Calculated properties

We ran DFT (r2SCAN) on S substituting for O in α-Ga2O3 and found that its nearest-neighbour S–O distance, charge state +4 is 1.60 Å and its distance of the S atom from the lattice site, charge +4 is 1.41 Å.